InSbF$_{6}$ (C2/m), +1.5% [100] uniaxial strain
functional: r2SCAN meta-GGA
cell volume per atom: 17.8 Å3/atom